First-principles data

* amorphous HfO2 with 6.7 OH per nm², reaction O-H* + HfCp(OMe)3 → O-Hf(OMe)3* + CpH (HfCp(OMe)3 = (cyclopentadienyl)trimethoxohafnium) at a full inhibitor layer of aniline (bound by aniline + OH* → C6H6N* + H2O; 4.2 per nm²), less one molecule per cell,, 1.19 nm² cell: HSE06-D3(BJ)//r2SCAN+rVV10 (remark: not checked against measurements; one patch of a glass that a learned potential made) reaction energy (from the separated reactants to the adsorbed products) -0.56 eV, reaction energy (from the separated reactants to the separated products) -0.55 eV
* α-cristobalite SiO2(101) with 4.9 NH2 per nm², reaction Ru(tmm)(CO)3 → Ru(tmm)(CO)2* + CO (Ru(tmm)(CO)3 = tricarbonyl(trimethylenemethane)ruthenium), 1.63 nm² cell: rev-vdW-DF2//r2SCAN+rVV10 (remark: not checked against measurements; the slab has a lower form; the surface is metastable, as it has a lower form) reaction energy (from the separated reactants to the adsorbed products) 0.46 eV, reaction energy (from the separated reactants to the separated products) 0.53 eV, desorption energy of the gaseous product 0.07 eV
* pristine W(110), reaction Hf(NMe2)4 → Hf(NMe2)3* + NMe2* (Hf(NMe2)4 = tetrakis(dimethylamido)hafnium) at a full inhibitor layer of (dimethylamino)dimethyl(octyl)silane (bound by SiMe2(nOct)(NMe2) → SiC11H26N* + CH3*; 1.3 per nm²), lateral cell area: 1.48 nm²: rev-vdW-DF2//r2SCAN+rVV10 (remark: not checked against measurements; a product has no bond to the surface, and might desorb; includes a rearrangement of the surface; the inhibitors move aside, over an unknown barrier) reaction energy (from the separated reactants to the adsorbed products) 0.00 eV
* bare TiN(100), reaction MoO2Cl2 → MoO2Cl* + Cl* at a full inhibitor layer of octylphosphonic acid (bound by OctPO3H2 → PC8H18O3* + ½ H2; 5.0 per nm²), less one molecule per cell,, 1.78 nm² cell: rev-vdW-DF2//r2SCAN+rVV10 (remark: not checked against measurements; its electronic state is in doubt) reaction energy (from the separated reactants to the adsorbed products) 0.45 eV
* pristine Ru(0001), reaction TiI4 → TiI3* + I* at a full inhibitor layer of aniline (bound by aniline → C6H6N* + ½ H2; 1.9 per nm²), less one molecule per cell,, lateral cell area: 1.57 nm²: optB88-vdW//r2SCAN+rVV10 (remark: not checked against measurements; other bonds change too) reaction energy (from the separated reactants to the adsorbed products) -4.99 eV